| Compound | Symmetry | Method | Result |
|---|---|---|---|
| monoclinic Cd6S5Te | C2, No. 5 | PET-MAD-S 1.6 (machine-learned potential) | G_VRH 14.85 GPa; E_Hill 40.91 GPa; Poisson's ratio (Voigt–Reuss–Hill average) 0.377; vL (polycrystal) 3.893 km s⁻¹; polycrystalline transverse sound velocity 1.729 km s⁻¹; θD^el 194.1 K |
| In4P3Sb | R3m | r2SCAN | ΔHf -0.30 eV/atom |